Simulation summary

crystal & system & functional & remark & initial-state O 1s core-level binding energy shift relative to the O average in the defect-free film [eV] & O 1s BE shift (initial state only, same atom, defective minus pristine) [eV] \\
\hline
amorphous InGaZnO_x (In/Ga/Zn molar ratio 2/1/1) & O atom (bonded to 2 In, 1 Ga and 1 Zn; 3.60 Å from the defect) at an O vacancy (charge 0; the missing O was bonded to 3 In and 1 Zn; nearest metals Zn at 1.8 Å, In at 1.9 Å, In at 2.1 Å, In at 2.2 Å and In at 3.6 Å) & DFT-r2SCAN & not checked against measurements; a learned potential made the glass; includes a lasting rearrangement of the glass; with the core hole its sign may differ & 0.40 & -0.20 \\
amorphous indium-gallium oxide (1:1 In:Ga) & O atom (bonded to 2 In and 1 Ga; 3.17 Å from the defect) at interstitial H (charge +1; as a hydroxyl; nearest metals In at 2.6 Å, Ga at 2.8 Å, In at 2.8 Å, Ga at 3.0 Å and Ga at 3.0 Å) & DFT-r2SCAN & not checked against measurements; a learned potential made the glass; without the cell's charged background, about 0.2 eV higher per unit of positive charge; with the core hole its sign may differ & -0.15 & 0.02 \\
amorphous In-Ga oxide (In:Ga = 3:1) & O atom (bonded to 3 In and 1 Ga; 3.25 Å from the defect) at an O vacancy holding one H (charge +1; as H on metal; the missing O was bonded to 4 In; nearest metals In at 2.1 Å, In at 2.2 Å, In at 2.3 Å, In at 3.0 Å and Ga at 3.3 Å) & DFT-r2SCAN & not checked against measurements; a learned potential made the glass; without the cell's charged background, about 0.2 eV higher per unit of positive charge; with the core hole its sign may differ & 0.34 & 0.22 \\
amorphous InGaZnO_x (In/Ga/Zn molar ratio 4/2/3) & O atom (bonded to 2 In and 1 Ga; to 3 In and 1 Ga without the defect; 3.41 Å from the defect) at interstitial H (charge -1; as a hydroxyl; nearest metals Zn at 2.4 Å, In at 2.6 Å, In at 2.6 Å, In at 3.0 Å and In at 3.0 Å) & DFT-r2SCAN & not checked against measurements; a learned potential made the glass; it may ionize in a larger cell; metals trap two of the electrons, and in HSE06 such forms are almost never as stable as charge +1; includes a lasting rearrangement of the glass; without the cell's charged background, about 0.2 eV higher per unit of positive charge; with the core hole its sign may differ & 0.18 & 0.21 \\